Calculated properties

r2SCAN-D4/SMD//B3LYP-D4 predicts that the aqueous cleavage of the Si-N bond of Si(OSiH3)(NH2)2-NHSiH3 (a cluster model of silicon oxynitride) by HF with HCl (3 further explicit waters, etchant at 1 mol/L, its parts already together, associative path) (remark: this method missed its lab check) has a free energy of adduct intermediate IM3 with respect to the isolated reactants at 25 °C of -126.9 kJ/mol, a TS4 Gibbs energy ΔG referenced to the separate reactants at 25 °C (Si–N bond rupture) of -99.7 kJ/mol and a product-complex free energy at 25 °C, referenced to the free reactants of -125.9 kJ/mol.

PBE0-D3(BJ)/SMD//B3LYP-D4 gives Si–O bond scission in Si(OSiH3)F2-OSiH3, a molecular model of SiO2, via acidic hydrolysis with H3O⁺ in water (6 further explicit waters, etchant at 1 mol/L, associative path) (remark: this method missed its lab check; probably too high, as the hydronium must stay beside the bond) a free energy of adduct intermediate IM3 with respect to the isolated reactants at 25 °C of 54.9 kJ/mol, a TS4 Gibbs energy ΔG referenced to the separate reactants at 25 °C (Si–O bond rupture) of 58.6 kJ/mol and a product-complex free energy at 25 °C, referenced to the free reactants of 37.9 kJ/mol.

ωB97M-V/C-PCM//B3LYP-D4 gives the aqueous cleavage of the Si-N bond of Si(NH2)3-NHSiH3 (a cluster model of silicon nitride) by H3PO4 with H3O⁺ (3 further explicit waters, etchant at 1 mol/L, its parts already together, associative path) (remark: this method missed its lab check) a free energy of adduct intermediate IM3 with respect to the isolated reactants at 25 °C of -106.8 kJ/mol, a free energy of TS4 (2 hydrogen transfers) relative to the isolated reactants at 25 °C of -108.5 kJ/mol, a Gibbs free energy of TS5 (H transfer) relative to the separated reactants at 25 °C of -115.3 kJ/mol and a ΔG(isolated reactants → TS6) at 25 °C with the Si-N bond breaking in TS6 of -95.0 kJ/mol.

PBE0-D3(BJ)/SMD//B3LYP-D4 gives the reaction of Si(NH2)3-N(SiH3)2 (cluster model of silicon nitride) with H2O2 in water that cleaves the Si-N bond of the cluster while leaving the O-O bond of H2O2 intact (3 further explicit waters, etchant at 1 mol/L, associative path) (remark: this method missed its lab check) a free energy of adduct intermediate IM3 with respect to the isolated reactants at 25 °C of -16.4 kJ/mol and a product-complex free energy at 25 °C, referenced to the free reactants of -22.8 kJ/mol.